With DFT-PBEsol, we obtain for orthorhombic Cu2GeS3 (copper germanium sulfide) in Imm2, no. 44 (+4.5% (100) biaxial strain) a V/N of 19.0 Å³ per atom. With r²SCAN0, we obtain for monoclinic Cu6V2S4TeSe3 in Cm, no. 8 (-0.5% (001) biaxial strain) a computed smallest direct gap of 2.655 eV.